| Compound | Symmetry | Theory | Remark | K/G | Longitudinal sound velocity [km/s] | Transverse acoustic velocity [km/s] | v_m [km/s] | θ_D [K] | κ_min [W/m-K] |
|---|---|---|---|---|---|---|---|---|---|
| MgFe₂B₄ | Immm | DFT (r2SCAN) | metallic, and in good metals electrons carry most of the heat | 1.15 | 9.22 | 5.85 | 6.43 | 939 | 2.8 |
| Ti4Ir2Pd3 | C2/m | DFT (r2SCAN) | metallic, and in good metals electrons carry most of the heat | 3.82 | 4.89 | 2.15 | 2.43 | 292 | 0.83 |
| Rb₇SmFe₆O₂(PO₄)₈ | P1̄ | r2SCAN+U | - | 2.06 | 4.76 | 2.58 | 2.88 | 349 | 0.91 |
| Ta4VMo3 | Pmmm | DFT (r2SCAN) | metallic, and in good metals electrons carry most of the heat | 2.78 | 4.85 | 2.39 | 2.69 | 314 | 0.83 |